First-principles data

HSE06, on the structure from r2SCAN run on GaN (gallium mononitride) (space group I432, No. 211) finished: electronic contribution to the relative permittivity at the HSE06 level = 3.77; vs measured: GaN (P63mc): electronic permittivity 5.2
HSE06, on the structure from r2SCAN+D4 run on SiTe (silicon monotelluride) (space group Cmc21, No. 36) finished: electronic contribution to the relative permittivity at the HSE06 level = 9.44
HSE06, on the structure from r2SCAN+rVV10 run on NaSbTe2 (space group R-3m, No. 166) finished: electronic contribution to the relative permittivity at the HSE06 level = 14.06
HSE06, on the structure from r2SCAN run on GdFe3O6 (space group P21/c, No. 14) finished: electronic contribution to the relative permittivity at the HSE06 level = 5.26
HSE06, on the structure from r2SCAN run on LiNbSiO5 (space group Pnma, No. 62) finished: electronic contribution to the relative permittivity at the HSE06 level = 3.39
HSE06, on the structure from r2SCAN+rVV10 run on Sn4O3F2 (space group R3, No. 146) finished: electronic contribution to the relative permittivity at the HSE06 level = 5.60
HSE06, on the structure from r2SCAN+rVV10 run on TeSeO4 (space group P21, No. 4) finished: electronic contribution to the relative permittivity at the HSE06 level = 4.53
HSE06, on the structure from r2SCAN run on CdTiO3 (cadmium metatitanate) (space group Pnma, No. 62) finished: electronic contribution to the relative permittivity at the HSE06 level = 5.71
HSE06, on the structure from r2SCAN+rVV10 run on HfTiO2S2 (space group P21, No. 4) finished: electronic contribution to the relative permittivity at the HSE06 level = 7.85
HSE06, on the structure from r2SCAN run on CaTa2O6 (space group P-31m) finished: electronic contribution to the relative permittivity at the HSE06 level = 3.74
HSE06, on the structure from r2SCAN+rVV10 run on Sn4Si2TeSe2S5 (space group P1) finished: electronic contribution to the relative permittivity at the HSE06 level = 8.12
HSE06, on the structure from r2SCAN+U run on Nb2VO4 (space group Pnnm, No. 58) finished: electronic contribution to the relative permittivity at the HSE06 level = 9.05
HSE06, on the structure from r2SCAN+rVV10 run on GeSe2 (germanium(IV) selenide) (space group P21/c, No. 14) finished: electronic contribution to the relative permittivity at the HSE06 level = 6.01
HSE06, on the structure from r2SCAN run on La2Ti4O11 (space group P31c, No. 159) finished: electronic contribution to the relative permittivity at the HSE06 level = 5.57
HSE06, on the structure from r2SCAN run on GdAu3O6 (space group R-3) finished: electronic contribution to the relative permittivity at the HSE06 level = 6.19
HSE06, on the structure from r2SCAN run on ZrCuPS (space group P3m1) finished: electronic contribution to the relative permittivity at the HSE06 level = 14.41
HSE06, on the structure from r2SCAN run on SrTi(BO3)2 (space group R-3) finished: electronic contribution to the relative permittivity at the HSE06 level = 3.47
HSE06, on the structure from r2SCAN run on TlGdTi2O6 (space group Pmc21, No. 26) finished: electronic contribution to the relative permittivity at the HSE06 level = 5.71
HSE06, on the structure from r2SCAN+D4 run on GeTe (space group Cmc21) finished: electronic contribution to the relative permittivity at the HSE06 level = 29.09; vs measured: GeTe (R3m): electronic permittivity 36 (295 K)
HSE06, on the structure from r2SCAN run on Li2BeF4 (space group Cmcm) finished: electronic contribution to the relative permittivity at the HSE06 level = 1.89
HSE06, on the structure from r2SCAN run on Sr2ScGaO5 (space group Ima2) finished: electronic contribution to the relative permittivity at the HSE06 level = 3.46
HSE06, on the structure from r2SCAN run on GdMnFeO5 (space group Pbam, No. 55) finished: electronic contribution to the relative permittivity at the HSE06 level = 5.34
HSE06, on the structure from r2SCAN+rVV10 run on TiWMoO8 (space group P21) finished: electronic contribution to the relative permittivity at the HSE06 level = 5.47
HSE06, on the structure from r2SCAN+rVV10 run on CaSnTe2 (space group C2/m, No. 12) finished: electronic contribution to the relative permittivity at the HSE06 level = 12.54